First-principles data

compound & case & method & remark & result \\
\hline
the aqueous equilibrium [In(H2O)6]³⁺ + Cl⁻ ⇌ [InCl(H2O)5]²⁺ + H2O & - & DLPNO-CCSD(T)/CBS//B3LYP-D4 plus ωB97M-V/SMD solvation with no outer waters & the same calculation in ωB97M-V/SMD missed its lab check; the method's mean absolute error on like measurements is 9.5 log units & log10 of the association constant at 25 °C 15.8 \\
aqueous equilibrium [GaF4(H2O)2]⁻ + F⁻ ⇌ [GaF5]²⁻ + 2 H2O & - & DLPNO-CCSD(T)/CBS//B3LYP-D4 plus ωB97M-V/SMD solvation with no outer waters & the same calculation in ωB97M-V/SMD missed its lab check; the method's mean absolute error on like measurements is 9.5 log units & log10 of the association constant at 25 °C 14.1 \\
the aqueous equilibrium [Cu(C2H3O2)(H2O)] + C2H3O2⁻ ⇌ [Cu(C2H3O2)2]⁻ + H2O & ligand, in any protonation state: acetate & PBE0-D3(BJ)/SMD//B3LYP-D4 with no outer waters & the same calculation in ωB97M-V/SMD missed its lab check; the method's mean absolute error on like measurements is 8.8 log units & log10 of the association constant at 25 °C 5.4 \\
formation of [Fe(CH$_5$N)(H$_2$O)$_5$]³⁺ from [Fe(H$_2$O)$_6$]³⁺ and CH$_5$N in water with loss of H$_2$O & ligand, in any protonation state: methylamine & r2SCAN-D4/SMD//B3LYP-D4 with 12 explicit outer waters & the same calculation in ωB97M-V/SMD missed its lab check; the method's mean absolute error on like measurements is 1.9 log units & log10 of the association constant at 25 °C 1.9 \\
reaction [Ni(H$_2$O)$_6$]²⁺ + C$_7$H$_4$O$_3$²⁻ ⇌ [Ni(C$_7$H$_4$O$_3$)(H$_2$O)$_4$] + 2 H$_2$O in aqueous solution & ligand, in any protonation state: salicylate & r2SCAN-D4/SMD//B3LYP-D4 with no outer waters & the same calculation in ωB97M-V/SMD missed its lab check; the method's mean absolute error on like measurements is 8.8 log units & log10 of the association constant at 25 °C 21.5 \\
complexation reaction [LaF(H$_2$O)$_8$]²⁺ + F⁻ → [LaF$_2$(H$_2$O)$_6$]⁺ + 2 H$_2$O in water & - & PBE0-D3(BJ)/SMD//B3LYP-D4 with 12 explicit outer waters & the same calculation in ωB97M-V/SMD missed its lab check; the method's mean absolute error on like measurements is 2.2 log units & log10 of the association constant at 25 °C 2.1 \\
aqueous complexation reaction [Ce(H$_2$O)$_8$]³⁺ + C$_6$H$_4$O$_2$²⁻ = [Ce(C$_6$H$_4$O$_2$)(H$_2$O)$_7$]⁺ + H$_2$O & ligand, in any protonation state: catecholate & ωB97M-V/SMD//B3LYP-D4 with no outer waters & this method missed its lab check; the method's mean absolute error on like measurements is 8.1 log units & log10 of the association constant at 25 °C 24.2; Δ$_r$G⦵(25 °C) -138.3 kJ/mol \\
reaction [Co(CH$_2$N$_5$)(H$_2$O)$_5$]⁺ + CH$_2$N$_5$⁻ ⇌ [Co(CH$_2$N$_5$)$_2$(H$_2$O)$_4$] + H$_2$O in water & ligand, in any protonation state: 5-aminotetrazolate & r2SCAN-D4/SMD//B3LYP-D4 with no outer waters & the same calculation in ωB97M-V/SMD missed its lab check; the method's mean absolute error on like measurements is 8.8 log units & log10 of the association constant at 25 °C 5.3 \\
reaction [Cu(H$_2$O)$_4$]⁺ + CH$_3$O$_3$S⁻ ⇌ [Cu(CH$_3$O$_3$S)(H$_2$O)$_3$] + H$_2$O in water & ligand, in any protonation state: methanesulfonate & DLPNO-CCSD(T)/CBS//B3LYP-D4 plus ωB97M-V/SMD solvation with no outer waters & the same calculation in ωB97M-V/SMD missed its lab check; the method's mean absolute error on like measurements is 9.5 log units & log10 of the association constant at 25 °C 0.3 \\
the aqueous equilibrium [Pd(NH3)3(H2O)]²⁺ + NH3 ⇌ [Pd(NH3)4]²⁺ + H2O & - & ωB97M-V/C-PCM//B3LYP-D4 with no outer waters & the same calculation in ωB97M-V/SMD missed its lab check & log10 of the association constant at 25 °C 9.5 \\
formation of [HfCl$_5$(H$_2$O)]⁻ from [HfCl$_4$(H$_2$O)$_2$] and Cl⁻ in water with release of H$_2$O & - & r2SCAN-D4/SMD//B3LYP-D4 with 12 explicit outer waters & the same calculation in ωB97M-V/SMD missed its lab check; the method's mean absolute error on like measurements is 1.9 log units & log10 of the association constant at 25 °C -4.7 \\
reaction [ZnF(H$_2$O)$_5$]⁺ + F⁻ ⇌ [ZnF$_2$(H$_2$O)$_4$] + H$_2$O in aqueous solution & - & LC-ωPBE-D3(BJ)/SMD//B3LYP-D4 with no outer waters & the same calculation in ωB97M-V/SMD missed its lab check; the method's mean absolute error on like measurements is 8.8 log units & log10 of the association constant at 25 °C 10.6 \\
the aqueous equilibrium [In(H2O)6]³⁺ + C2H6O2 ⇌ [In(C2H6O2)(H2O)5]³⁺ + H2O & ligand, in any protonation state: ethylene glycol & r2SCAN-D4/SMD//B3LYP-D4 with no outer waters & the same calculation in ωB97M-V/SMD missed its lab check; the method's mean absolute error on like measurements is 8.8 log units & log10 of the association constant at 25 °C -0.3 \\
formation of [Au(C$_3$H$_4$N$_2$)(H$_2$O)$_3$]³⁺ from [Au(H$_2$O)$_4$]³⁺ and C$_3$H$_4$N$_2$ in water with loss of H$_2$O & ligand, in any protonation state: imidazole & PBE0-D3(BJ)/SMD//B3LYP-D4 with no outer waters & the same calculation in ωB97M-V/SMD missed its lab check; the method's mean absolute error on like measurements is 8.8 log units & log10 of the association constant at 25 °C 21.9 \\
substitution equilibrium [Mo(H$_2$O)$_6$]³⁺ + F⁻ ⇄ [MoF(H$_2$O)$_5$]²⁺ + H$_2$O in aqueous medium & - & ωB97M-V/C-PCM//B3LYP-D4 with no outer waters & the same calculation in ωB97M-V/SMD missed its lab check & log10 of the association constant at 25 °C 27.3 \\
aqueous equilibrium [Au(H2O)2]⁺ + SO4²⁻ ⇌ [Au(SO4)(H2O)]⁻ + H2O & ligand, in any protonation state: sulfate & ωB97M-V/C-PCM//B3LYP-D4 with no outer waters & the same calculation in ωB97M-V/SMD missed its lab check & log10 of the association constant at 25 °C 13.7 \\